* TiNb3CN3 (Pm-3m, no. 221), P at the C position, 1 out of 4: OFR2 (remark: doubtful: it includes the strain energy of another functional's geometry) substitution energy 2.22 eV
* Ba2MgAu4Si3 (P-4m2, no. 115), neutral vacant Si site (4-fold site), 40-atom supercell: HSE06 N(E) within ~0.4 eV of E_F 0.364 states/eV per atom
* Zr2S3 (010) surface (C2/m, no. 12), 16.1 Å thick film: HSE06 (remark: doubtful: it includes the strain energy of another functional's geometry) surface energy γ 0.68 J m⁻²
* TiAgAuGa (P4/nmm, no. 129): r²SCAN formation energy from the elements -0.15 eV per atom